Calculated properties

Compound; Symmetry; System; Method; Calculated energy gap [eV]; observed
Ti2Nb2CN3; P4/mmm; (110) surface plane, 8.6 Å slab; SOGGA; 0.0; -
Ni8Sb; I4/mmm; (001) surface plane, 7.2 Å slab; hybrid DFT (HSE06); 0.0; -
Sc3Si; Pnma; -; DFT-PBEsol; 0.0; -
chalcopyrite Ga0.5Al0.5As; -; -; hybrid DFT (HSE06); 2.1; -
AuAg6Zn2; -; (110) slab, approximately 11 Å thick, indexed in the ordered unit cell, with In on the outermost Ag sites; HISS; 0.0; -
Al3PAs2; Imm2; (010) surface plane, 6.0 Å slab; PBE0@PBE; 1.8; -
WPt5; Cmmm; (100) surface plane, 5.8 Å slab; HISS; 0.0; -
Cr2WMoN4; P-6m2; -; DFT (r2SCAN); 0.0; -
BC8 Si; -; (110) surface plane, H-terminated 7.0 Å slab; DFT (r2SCAN); 1.2; bulk Si (BC8, Ia-3): band gap 0.03 eV (direct)
CoPTe; P213; -; DFT (LDA); 0.5; -
LiZnPO4; I-4; (100) surface, 11.8 Å film; DFT-PBEsol; 3.9; -
VNi3; P63/mmc; -; vdW-DF-cx; 0.0; -
Cs2AgIrCl6; Fm-3m; (110) surface plane, 14.2 Å slab; mBEEF; 0.7; -
Tl2HSBr; P21/m; (100) surface plane, 12.0 Å slab; hybrid DFT (HSE06); 2.9; -
YPSe4; P-1; sheet, 2 layers; HLE17; 1.6; -
Ca3Pd2Ga3Ge; P-62m; -; HSE12; 0.0; -